PBEsol gives amorphous solid Mo48Si12N40 (melt-quench model) (remark: a learned potential made the glass) a density of 7.42 g/cm³.